DFT results

CdSeTeZn (space group Pmm2, #25), -2% isotropic strain within the (001) plane by PET-MAD-S 1.6 (machine-learned potential) (remark: without LO-TO splitting) => highest Γ-point phonon frequency 189 cm-1
B20 RuGe (space group P213), +1.5% biaxial strain in the (001) plane, other dimensions held by DFT (PBEsol) => average nearest-neighbor distance 2.458 Å, min. Ge–1NN distance 2.458 Å, d_max from Ge to its first coordination shell 3.051 Å
TiGeO4 (space group F-43m) by SevenNet-l3i5+D3(BJ) (machine-learned potential) => cell volume per atom 23.0 Å³/atom
InN2Y (space group P4/mmm, #123) by DFT (LDA) (remark: without LO-TO splitting) => highest Γ-point phonon frequency 477 cm-1
Re3S4Te4W (space group R3m, #160) by DFT (PBE) => calculated VBM–CBM gap 0.00 eV
kyanite (Al2O5Si), under uniaxial strain of +3% in the [001] direction by PBE+D3 => calculated VBM–CBM gap 5.11 eV; vs expt.: unstrained Al2O5Si (kyanite, P-1): band gap 9.4 eV (300 K, normal-incidence specular reflectance)
CoNi4Si10 (space group R-3m, #166), under uniaxial strain of +1% in the [0001] direction by DFT (LDA) => DOS within ~0.4 eV of EF 0.223 states/eV per atom, E_strain 1.059 meV per atom, σ (uniaxial, tension positive) 2.539 GPa
1T-Se2Ti, at 3 GPa by optB88-vdW (remark: without LO-TO splitting) => highest Γ-point phonon frequency 300 cm-1
Lu2S3 (space group R-3c, #167), under uniaxial strain of -2% in the [11-20] direction by SevenNet-0 (machine-learned potential) => cell volume per atom 23.8 Å³/atom
IrPt (space group Cmmm, #65) by DFT (LDA) => DOS within ~0.2 eV of EF 1.239 states/eV per atom, Fermi velocity averaged over the Fermi surface 5.363 10⁵ m/s
Cd3Se2SnTe2 (space group P4mm, #99), uniaxial ε_[110] = +1.6%, ε⊥ = 0 by DFT (PBE) => DOS within ~0.2 eV of EF 0.251 states/eV per atom
bct Sn (space group I4/mmm, #139), starting from the Immm structure by GFN1-xTB (tight binding) => energy relative to the β-Sn phase -488.7 meV per atom
Hf2O8TiZr (space group Cm, #8), under uniaxial strain of +3% in the [001] direction by DFT (PBEsol) => lattice constant a 10.93 Å, lattice constant b 3.928 Å, length of lattice vector c 8.083 Å, mass per unit volume 6.435 g/cm^3, average nearest-neighbor distance 2.010 Å, min. Ti–1NN distance 1.949 Å
GeHfO4 (space group P-4m2, #115) by PW91 (remark: doubtful) => mh* (harmonic average over directions) 1.679 m₀
Mg3Cu5O8 (space group Pm) by DFT (PBEsol) => formation energy -1.31 eV atom⁻¹
CdGeNa2 (space group F-43m, #216) by r2SCAN+SOC => VRH Poisson's ratio 0.267, longitudinal acoustic velocity (polycrystalline average) 3.675 km s⁻¹, vt (polycrystal) 2.072 km s⁻¹, Debye temperature from elastic constants 248.8 K